Y/H co-substituted tetragonal Hf0.5Zr0.5O2 of space group P42/nmc, with Y on 6.25% of cation sites and H on 3.12% of anion sites, relaxed lattice parameters and positions (zero stress), one Hf15Zr15Y2O62H2 SQS, no configurational averaging
functional: r2SCAN+rVV10
average AIM (Bader) charge of Y: 2.25 e
average AIM (Bader) charge of Hf: 2.73 e
average AIM (Bader) charge of Zr: 2.69 e
average AIM (Bader) charge of O: -1.36 e
average AIM (Bader) charge of H: -0.62 e

thermal ALD cycle Co(CO)3(NO) → purge → SiHCl3 → purge → H2 → purge for CoSi2 on the Co/Si-terminated (110) surface of CoSi2, doses: 10 Pa for 2 s then 100 Pa for 10 s then 100 Pa for 10 s, with 5 s purges
functional: a mean-field microkinetic model on optB88-vdW//rev-vdW-DF2 (worse than guessing on published processes)
remark: this model missed its lab check; the model has no sink for the precursor's carbon, so any that stays limits growth; some by-products' volatility is assumed; saturation is unsure, as dense layers rebuild the surface; no growth of CoSi2, with solid Si3N4 favoured; that may be false, as this functional puts deposition too far uphill
net Co atom uptake per ALD cycle at 100 °C: 0.00 atoms/nm²
net Si atom uptake per ALD cycle at 100 °C: 0.00 atoms/nm²
net Co atom uptake per ALD cycle at 200 °C: 0.00 atoms/nm²
net Si atom uptake per ALD cycle at 200 °C: 0.00 atoms/nm²
net Co atom uptake per ALD cycle at 300 °C: -0.0057 atoms/nm²
net Si atom uptake per ALD cycle at 300 °C: -0.011 atoms/nm²

baddeleyite-type hafnium dioxide, C–vacancy defect pair (CO–VO), 4-fold Hf-coordinated O site (mean distance 2.20 Å) and 4-fold Hf-coordinated O site (mean distance 2.20 Å), total magnetic moment 1 μB for q = -1 and 0 μB for q = -2, metastable configuration for q = -1
functional: r²SCAN
remark: such values missed their lab check
Franck–Condon relaxation energy in charge state -1 after a vertical transition from charge state -2: 0.85 eV
dimensionless Huang–Rhys coupling constant S for the defect relaxing in charge state -1 from its charge -2 geometry: 26
1D effective phonon energy ħΩ, charge -1, -1/-2 CCD: 25 meV
Franck–Condon relaxation energy in charge state -2 after a vertical transition from charge state -1: 0.81 eV
dimensionless Huang–Rhys coupling constant S for the defect relaxing in charge state -2 from its charge -1 geometry: 24
1D effective phonon energy ħΩ, charge -2, -1/-2 CCD: 25 meV

wet-etch cleavage of the Si-O bond of Si(CH2CH2CF3)(OH)2-OSiH3 by HF2⁻ in water (cluster stand-in for a low-k film or silane monolayer), 3 extra explicit H2O, [etchant] = 1 M, associative pathway
functional: LC-ωPBE-D3(BJ)/SMD//B3LYP-D4
remark: this method missed its lab check; the change with temperature is unreliable
log10 k (Eyring, per bond, k in s⁻¹, 80 °C, 1 M etchant): 2.2

nickel germanide (NiGe) (space group Pnma, No. 62), brittle cleavage parallel to the (001) crystallographic plane, MnP structure, setting with c > a > b, interlayer spacing 1.00 Å at the cut, Ge termination on both surfaces
functional: r²SCAN
traction at a rigid opening displacement of 1.4 Å: 12.4 GPa
traction at a rigid opening displacement of 1.9 Å: 6.39 GPa
traction at a rigid opening displacement of 2.6 Å: 2.53 GPa
traction at a rigid opening displacement of 3.6 Å: 0.64 GPa

an O vacancy with added H and F near the interface of nitrided SiO2 on the polar faces of 4H-SiC, 0.9 Å into the amorphous SiO2 from interface 1, the Si face, (0001), of 4H-SiC against nitrided SiO2
functional: HSE
remark: one site in one model; a metastable level; this method missed its lab check
thermodynamic transition level ε(+2/+1) relative to the 4H-SiC valence band maximum: 1.60 eV

fluorine ingress at the (100) face of tungsten, 1.2 F atoms/nm², from the lowest-energy site within 2.15 Å below the surface to the lowest-energy site at a depth of 2.15–4.3 Å
functional: r2SCAN+rVV10 + harmonic transition-state theory on rescaled rev-vdW-DF2 geometries and vibrations
remark: not checked against measurements
log₁₀ rate constant (s⁻¹) at 200 °C: 3.6
log₁₀ rate constant (s⁻¹) at 300 °C: 5.0
log₁₀ rate constant (s⁻¹) at 400 °C: 6.0

titania (TiO2) (space group I41/amd, No. 141), brittle cleavage parallel to the (001) crystallographic plane, anatase structure, cleaved between atomic planes 1.58 Å apart, O-terminated on both faces
functional: r²SCAN
remark: not checked against measurements
relaxed cleavage energy (sum over both faces, 1×1 cell): 2.35 J/m²
ideal work of separation W_sep to create two unrelaxed surfaces: 2.69 J/m²
ideal cleavage strength (rigid separation): 25.0 GPa
separation δ at maximum traction: 0.36 Å
unrelaxed cleavage energy per broken bond: 1.20 eV